DFT results

Formula & System & Theory & Remark & Segregation energy from an interstitial site in bulk WSi2 (negative if bound) (most stable site) [eV] \\
\hline
interstitially dissolved O at the (112)[1-10] symmetric tilt boundary in C11b WSi$_{2}$ & 1 solute atom per 0.82 nm² & r2SCAN & not checked against measurements & -2.02 \\